Simulation summary

r2SCAN+rVV10 run on TaW₇ (No. 123) finished: density of states within about 0.4 eV of the Fermi level = 0.362 states/eV per atom
PBEsol run on HfZrCTe (No. 186), substitutional iodine on the tellurium site, 1-in-8 replacement finished: density of states within about 0.4 eV of the Fermi level = 0.286 states/eV per atom
HSE03 run on Ti6HfCN6 (R3m), O substituting for N (site 6 of 6), 16.7% O finished: density of states within about 0.4 eV of the Fermi level = 0.348 states/eV per atom
WC run on ZrTaNb₄N₆ (No. 156) finished: density of states within about 0.4 eV of the Fermi level = 0.253 states/eV per atom
r2SCAN run on BaCaMg (No. 12), substitutional lead on the magnesium site, 1-in-12 replacement (remark: doubtful: the average over energy may be far from the value at the Fermi level itself, and can even change the other way) finished: density of states within about 0.4 eV of the Fermi level = 1.124 states/eV per atom
HISS run on Ca2Pd9Bi (P4/mmm), neutral Pd vacancy (site 2 of 4), 24-atom cell finished: density of states within about 0.4 eV of the Fermi level = 0.264 states/eV per atom
HSE06 run on Nb₁₁Mo (No. 12) finished: density of states within about 0.4 eV of the Fermi level = 1.138 states/eV per atom
HSEsol run on Pd5CuAs (P4/mmm) finished: density of states within about 0.4 eV of the Fermi level = 0.361 states/eV per atom
r2SCAN+SOC run on Zr₃PdCu₂Al₃ (No. 189), substitutional gold on the copper site, 1-in-12 replacement finished: density of states within about 0.4 eV of the Fermi level = 0.493 states/eV per atom
HSE06 run on GaAl₆P₃As₄ (No. 2), neutral vacant phosphorus site (site 2 of 2), simulation box of 28 atoms finished: density of states within about 0.4 eV of the Fermi level = 0.155 states/eV per atom
HSEsol run on Ge₅Si₂C₉ (No. 6), substitutional lithium on the silicon site (next to 1 C), doped with 25% lithium finished: density of states within about 0.4 eV of the Fermi level = 0.102 states/eV per atom
r2SCAN run on TaIr₃Al₂ (No. 123), neutral vacant tantalum site, simulation box of 24 atoms finished: density of states within about 0.4 eV of the Fermi level = 0.372 states/eV per atom
PBEsol run on Mg3Pd12Ga (P4/mmm), Cd substituting for Pd (site 4 of 5), 1 in 24 finished: density of states within about 0.4 eV of the Fermi level = 0.754 states/eV per atom
GAM run on Ag7Cu (P-1), neutral Ag vacancy (site 4 of 4), 24-atom cell (remark: doubtful: the k-mesh, or the interpolation on it, may be too coarse) finished: density of states within about 0.4 eV of the Fermi level = 0.255 states/eV per atom
PBEsol run on ZrNi₂Si₂ (No. 139), substitutional scandium on the zirconium site, 1-in-5 replacement finished: density of states within about 0.4 eV of the Fermi level = 0.614 states/eV per atom
PBEsol run on BaFeO₃ (No. 221) finished: density of states within about 0.4 eV of the Fermi level = 0.251 states/eV per atom, spin polarisation near the Fermi level = -23.45 %, largest spin moment on one atom = 2.755 μB
AM05 run on TiFe₂Al (No. 123), substitutional cadmium on the aluminum site, doped with 12.5% cadmium finished: density of states within about 0.4 eV of the Fermi level = 0.969 states/eV per atom, net spin moment of the cell = 6.707 μB, largest spin moment on one atom = 0.639 μB
LDA run on MgSn3 (I4/mmm), Bi substituting for Sn (site 2 of 2), 1 in 24 finished: density of states within about 0.4 eV of the Fermi level = 0.482 states/eV per atom
PBEsol run on ZrCo5 (F-43m) finished: density of states within about 0.4 eV of the Fermi level = 1.375 states/eV per atom, spin polarisation near the Fermi level = -68.03 %, largest spin moment on one atom = 1.655 μB
PBEsol run on Ba₂Ag₃Al₄Sn (No. 115), neutral vacant aluminum site (site 1 of 3), simulation box of 30 atoms (remark: doubtful: it relaxed to a cell whose proportions differ from the given one's by over 8%) finished: density of states within about 0.4 eV of the Fermi level = 0.545 states/eV per atom
sX-LDA run on NbW3Se7Te (P3m1), I substituting for Se (site 4 of 7), 1 in 21 finished: density of states within about 0.4 eV of the Fermi level = 0.201 states/eV per atom
HSE06 run on Sr5Ag3 (Fmmm), neutral Sr vacancy (4-fold site), 32-atom cell finished: density of states within about 0.4 eV of the Fermi level = 0.604 states/eV per atom
r2SCAN run on ordered Mn₂FeGe₀.₅Si₀.₅ (No. 115), neutral antisite germanium on the manganese sublattice (site 1 of 3), simulation box of 32 atoms finished: density of states within about 0.4 eV of the Fermi level = 0.619 states/eV per atom, spin polarisation near the Fermi level = -7.82 %, net spin moment of the cell = 60.32 μB, largest spin moment on one atom = 3.253 μB
HSE06 run on C15 TaCo2 (Fd-3m), Cr substituting for Ta, 1 in 8 finished: density of states within about 0.4 eV of the Fermi level = 0.485 states/eV per atom, spin polarisation near the Fermi level = 5.20 %, net spin moment of the cell = 38.77 μB, largest spin moment on one atom = 3.636 μB